With r2SCAN meta-GGA, we obtain for Ca3Cr2O7 in #139 (remark: not the ground state; doubtful) a calculated band gap of 0.00 eV. With PBEsol+DMFT, we obtain for LaFeCuAl5 in #44 a calculated band gap of 0.00 eV. With OFR2, we obtain for Sn2ZrS4Te2 in P-3m1 (at 2 GPa) a calculated band gap of 0.00 eV. With r2SCAN meta-GGA, we obtain for Sr3Hg2Sn2 in #71 a calculated band gap of 0.00 eV. Calculations on Mg2HfPb in #123 (+6.75% shear strain between [100] and [001]) with HISS yield a calculated band gap of 0.00 eV. Calculations on C24H12Cl4N4O2S8 in #2 (at 0.5 GPa) with vdW-DF yield a calculated band gap of 0.00 eV. Calculations on C14 TiCr2 in P63/mmc (at 9 GPa) with vdW-DF3-opt1 yield a calculated band gap of 0.00 eV. Calculations on NiZnC4N4 in #132 (at 9 GPa) with rSCAN yield a calculated band gap of 2.86 eV. With HSE06 hybrid DFT, we obtain for Cs2LiBiCl6 in Fm-3m a calculated band gap of 4.58 eV. Calculations on Ti5Nb in #38 with vdW-DF2 yield a calculated band gap of 0.00 eV. With r2SCAN meta-GGA, we obtain for Ti2Mo2C3N in #166 a calculated band gap of 0.00 eV. With LAK, we obtain for NbN in #225 (on the lattice of HfN) a calculated band gap of 0.00 eV. In the lab, unstrained NbN (δ, cubic, Fm-3m) shows a band gap of 0 eV (a metal, no gap). Calculations on In4Te2SeS in #160 (+2.25% biaxial strain in the (0001) plane) with B3PW91 yield a calculated band gap of 0.84 eV. Calculations on beta-Ta2N with HSE12 yield a calculated band gap of 0.00 eV. When Ta2N (phase not stated) is measured, the band gap is 0 eV (metallic, no gap). With HSE06+D3, we obtain for C30H18 in #15 a calculated band gap of 1.84 eV. With PBE0, we obtain for Cd5BeS3Se3 in #156 a calculated band gap of 2.43 eV.